Calculated properties

[DFT-r2SCAN] Pd4Au3 in C2/m, no. 12: mean interband ε2 from 800 to 2500 nm = 40
[DFT-r2SCAN] Sr3Ag2Sc2O5S2 in I4/mmm: electron effective mass = 0.58 electron masses